DFT results

[PBEsol ΔSCF on r2SCAN+rVV10 geometries] Ru(0001)-(2×2) with 0.25 ML of O in hcp sites, surface Ru atom (bonded to 9 Ru, and to O and C of the adsorbate; 1.2 Å below the adsorbate-free surface's top heavy atom; one of 3 alike) beside intact adsorbed tricarbonyl(1,3-cyclohexadiene)ruthenium, adsorption density 0.99 nm⁻² (remark: its lab check passed, but had no case like this): core-level Ru 3d5/2 binding energy (from the Fermi level, calibrated to one measured line) = 279.85 eV, core-level Ru 3d5/2 binding-energy shift (relative to the substrate's own line) = -0.14 eV